PET-MAD-S 1.6+D3(BJ) (machine-learned potential) predicts that Ra3CaO4 (Cmmm) (remark: without LO-TO splitting) has a highest zone-center phonon frequency of 381 cm-1.

r2SCAN gives GaOs (#221) (remark: without LO-TO splitting) a highest zone-center phonon frequency of 208 cm-1.

HSE06 gives AgYS₂ (#19) (remark: without LO-TO splitting) a highest zone-center phonon frequency of 335 cm-1.

MACE-MPA-0 (machine-learned potential) predicts that Hg₄S₂SeTe (#121) (remark: without LO-TO splitting) has a highest zone-center phonon frequency of 220 cm-1.